Computed values

Calculations on a neutral Cd monovacancy in Cd4GeSe6 in Cc (Cd-rich) with r2SCAN+rVV10 yield a formation energy of 3.0 eV.